Compound & System & Theory & Remark & Result \\
\hline
interstitial H near the interface of amorphous HfO2 on amorphous InGa3Zn2O8 & 4.9 Å into the amorphous InGa3Zn2O8 from interface 1, bonded to 1 O at charge +1, bonded to 1 Ga + 1 Zn at charge -1 & HSE06 hybrid DFT & one site in one model; a metastable level; a charge may be bound only by the small cell; this method missed its lab check & transition level above valence band of amorphous InGa3Zn2O8 (0/-1) 1.50 eV; transition level below conduction band of amorphous InGa3Zn2O8 (0/-1) 1.36 eV; transition level above valence band of amorphous HfO2 (0/-1) 1.09 eV; transition level below conduction band of amorphous HfO2 (0/-1) 4.47 eV \\
Ga-site W with added H close to the a-Al$_{2}$O$_{3}$/a-InGa$_{3}$Zn$_{2}$O$_{8}$ interface & 0.6 Å from interface 1 on the amorphous InGa$_{3}$Zn$_{2}$O$_{8}$ side & HSE06 hybrid DFT & one site in one model; one charge is only metastable; the glass itself may hold the carrier; the passivant doesn't stay bonded at the defect; includes a wider rearrangement of the stack; an unsure charge correction; this method missed its lab check & transition level above valence band of amorphous InGa3Zn2O8 (+4/+1) 3.83 eV \\